Computed values

compound	space group	system	method	remark	calculated band gap [eV]	experimental value
ordered Ga0.75Al0.25P0.5Sb0.5	#25	-	r²SCAN+rVV10	-	0.6	-
alpha-ThSi2-type lanthanum digermanide	-	-	HSE06	-	0.0	band gap = 0 eV (ThSi2 type (tI12), a metal, no gap)
β-tungsten	-	+2.4% biaxial strain in the (110) plane, other dimensions held	LDA	-	0.0	unstrained W (β, Pm-3n): band gap = 0 eV (a metal, no gap)
ordered Rb0.5Li0.5Br	#71	+1.5% uniaxial strain along [100]	HSE06	-	5.4	-
MgCd2S2Te	P3m1	+4.5% biaxial strain in the (0001) plane, other dimensions held	HSE06	-	1.1	-
Bi4As2Se3	P-3m1	-3% uniaxial strain along [1-100], other dimensions held	r2SCAN	-	0.5	-
Ti3TeSe	Cmcm	-	rSCAN	-	0.0	-
ZnCd3Te4	Amm2	-	LDA	-	0.4	-
ordered Na0.5Li0.5NbO3	#146	-	PBE0-1/3	-	7.1	-
Li2ZnSnS3Se	P1	-	HSEsol	-	3.1	-
lithium beryllium arsenide (LiBeAs)	#186	-	HSE06	-	2.0	-
ruthenium nickel silicide (RuNi2Si3)	#123	on the lattice of RuNi2Ga3	HSE06	-	0.0	-
Cs2Ag2SiC3	Pmm2	-	HSE06	-	2.2	-
PbRuTeO6	P312	at 2.5 GPa	CAM-B3LYP	-	5.1	-
ordered YAgSe1.5S0.5	#8	at 2 GPa	optB88-vdW	-	1.7	-
Sc4AsSe3	#65	+2% biaxial strain in the (001) plane	HSE06	-	0.0	-
ordered ZrS0.5Te0.25Se1.25	#1	-	HSEsol+SOC	-	0.5	-
AuHg2InTe4	I-42m	-	LDA	-	0.0	-
MgNi2Sb	Fm-3m	-	optB88-vdW	-	0.0	-
copper nickel oxide (CuNiO2)	#12	+1% biaxial strain in the (001) plane	HSE06	doubtful	2.4	CuNiO2 (phase not stated): band gap = 2.4 eV (sol-gel film, grain size 115 nm)
SrAgZnGa intermetallic	#160	on the lattice of SrPdZnGa	HSE06	-	0.0	-
B2PSb	#160	+1.5% biaxial strain in the (0001) plane	HSE06	-	1.1	-
tantalum vanadium boride (TaVB4)	#191	1 + 1 superlattice	HSE06	-	0.0	-
Ga3PAs2	#119	-1.2% biaxial strain in the (001) plane	HSE06	-	1.9	-